DFT results

r2SCAN predicts that an O atom (bonded to 1 Ga and 2 Zn; 3.16 Å from the defect) at interstitial H (charge -1; as H on metal; nearest metals In at 1.9 Å, In at 2.1 Å, Ga at 3.1 Å, Ga at 3.1 Å and Zn at 3.4 Å) in InGaZnO4 in a low-density amorphous state at 5.24 g/cm³ (remark: such values missed their lab check; a learned potential made the glass; usually not the lowest form at this charge) has a nuclear quadrupole coupling constant C_Q of ¹⁷O of 4.63 MHz and a η (EFG) of 0.60.